formula  symmetry  case  theory  remark  result
GdCu3O3  P2/c  -  r²SCAN+rVV10  -  volume per atom 13.8 Å³ per atom
Mn4Ni9Al3B2  R-3m  -  DFT-r2SCAN  -  volume per atom 11.4 Å³ per atom
FeNiB  Fmmm  -  DFT-r2SCAN  -  E_f -0.25 eV atom⁻¹
Al2Pd2Mn  I4mm, tetragonal  -  DFT-r2SCAN  -  E_f -0.68 eV atom⁻¹
CoSn2O6  P2  -  r²SCAN+U+rVV10  -  highest magnetic moment on any atom 1.04 μB; saturation magnetisation μ_0M_s 0.03 T; energetic preference for ferromagnetism over the lowest-lying alternative ordering -16 meV per magnetic atom
Se4O4  I4  -  r²SCAN+rVV10  -  magnetic moment 0.00 μB per atom
Mn2GeSe5  P2_1/m, monoclinic  -  r²SCAN+rVV10  -  highest magnetic moment on any atom 3.51 μB; saturation magnetisation μ_0M_s 0.42 T; abs(P(EF)) 78 %; energetic preference for ferromagnetism over the lowest-lying alternative ordering 14 meV per magnetic atom
CuInO5As  P-1, triclinic  -  r²SCAN+rVV10  -  highest magnetic moment on any atom 0.70 μB; saturation magnetisation μ_0M_s 0.00 T; energetic preference for ferromagnetism over the lowest-lying alternative ordering -2 meV per magnetic atom
Zr3O3N2  Cmcm, orthorhombic  -  DFT-r2SCAN  -  volume per atom 14.3 Å³ per atom
BaHg3Fe2Os2O12  Pn-3  -  r²SCAN+rVV10  the magnetic order is undecided  highest magnetic moment on any atom 3.82 μB; saturation magnetisation μ_0M_s 0.00 T
Mn3MoTaSi  P6_3mc, hexagonal  j: 0.6, double counting: fixed, bands: r2scan, kelvin: 600  r²SCAN+DMFT at 600 K with J = 0.6 eV and a fixed double counting  -  magnetic-ion contribution to the states at the poorer edge of the DMFT gap (0 if there is no gap or a wide band sets it) 0.00 %
AlNaTe2  I-42d, tetragonal  -  r²SCAN+rVV10  -  volume per atom 33.0 Å³ per atom
Mn2MoIn  Fm-3m  double counting: fixed, bands: pbesol, kelvin: 600  PBEsol+DMFT at 600 K with a fixed double counting  -  magnetic-ion contribution to the states at the poorer edge of the DMFT gap (0 if there is no gap or a wide band sets it) 0.00 %
ordered Co3Ge0.5Si0.5  P4/mmm, tetragonal  -  DFT-r2SCAN  -  volume per atom 11.0 Å³ per atom
PdFe2S4  C2/c, monoclinic  -  r²SCAN+rVV10  -  theoretical density 4.13 g/cc; energy relative to the most stable decomposition products 106 meV atom⁻¹; energy of cohesion 4.23 eV atom⁻¹
TaGaPtTe5  P-3m1, trigonal  -  r²SCAN+rVV10  -  computed bandgap energy 0.00 eV
CoBiYS5  P1, triclinic  -  r²SCAN+rVV10  -  theoretical density 5.37 g/cc; energy relative to the most stable decomposition products 53 meV atom⁻¹; energy of cohesion 4.44 eV atom⁻¹; density of states at the Fermi level 0.11 per eV per atom
Fe5WB2  I4/mcm, tetragonal  -  DFT-r2SCAN  -  E_f 0.20 eV atom⁻¹
Ru2BiO5  P2_1/m, monoclinic  -  r²SCAN+rVV10  -  magnetic moment 0.00 μB per atom
Si3As2Se3  Cmc21  -  r²SCAN+rVV10  -  theoretical density 4.16 g/cc; energy relative to the most stable decomposition products 54 meV atom⁻¹; energy of cohesion 3.86 eV atom⁻¹
AgLa2O4  I4/mmm, tetragonal  -  DFT-HSE06  -  computed bandgap energy 0.00 eV
Ba3FeTiN4  C2/m  -  DFT-r2SCAN  -  magnetic moment 0.00 μB per atom
Li4CoFeS4  P1  -  DFT-r2SCAN  -  highest magnetic moment on any atom 3.18 μB; saturation magnetisation μ_0M_s 0.07 T; energetic preference for ferromagnetism over the lowest-lying alternative ordering -93 meV per magnetic atom
IrZrPtS5  P2_1/m, monoclinic  -  r²SCAN+rVV10  -  magnetic moment 0.00 μB per atom